r²SCAN+rVV10 predicts that the reaction B-C + H2 → B-H + H-C of one molecule with one B-C bond in H-containing amorphous SiBCN (8 at.% H, simulated as Si28B24N54C8H10) (at one 1.42 Å bond picked for a low product, with the attacked B bonded to 1 N and 1 C, and the leaving C to 1 B and 2 Si at angles of 117° and 125° to the bond, in the product) (remark: the glass is a bond-switching model; other bonds change too; the attacked bond doesn't fully break) has a Bader charge of the attacked B of 2.05 e, a Bader charge of the leaving C of -2.03 e, a Bader charge of the molecule's attacking H of -0.65 e and a Bader charge of the transferred H of 0.03 e.